wurtzite Ge₀.₅Si₀.₅ [P6₃mc] by DFT (r2SCAN) -> non-polar reference's energy above the crystal 436 meV/atom
Co2TeO3 [C2/c], at 300 K by r2SCAN+U -> frequency below which heat is carried (50%) 42 cm-1, frequency below which heat is carried (90%) 131 cm-1
Be1 S2 Zn1 [I4̄2d], n-type conduction by r2SCAN with spin–orbit coupling -> highest power factor over relaxation time (with a coefficient of at least 100 microvolt per K, 300 K) 2.9 ×10¹⁰ W/(m K² s), highest power factor over relaxation time (with a coefficient of at least 100 microvolt per K, 600 K) 22 ×10¹⁰ W/(m K² s)
Ag2GeO3 [Cmc21], holes by r2SCAN with spin–orbit coupling (remark: The undoped crystal's own electrons and holes change the coefficient by 10 μV/K or more up to 10¹⁸ per cm³ at 300 K, up to 10²⁰ at 600 K and up to 10²⁰ at 900 K, and the second set's often at heavier doping and lower temperature too. Those values, of which some even have their sign reversed, hang on the gap, and on giving electrons and holes the same relaxation time. r2SCAN usually makes a gap too narrow. HSE06 gives these bands a gap of 1.18 eV) -> Seebeck coefficient at 600 K (doping 1e+18 per cm³) -182 μV/K, Seebeck coefficient at 600 K (doping 1e+19 per cm³) -98 μV/K, Seebeck coefficient at 600 K (doping 1e+20 per cm³) 306 μV/K, Seebeck coefficient at 600 K (doping 1e+21 per cm³) 182 μV/K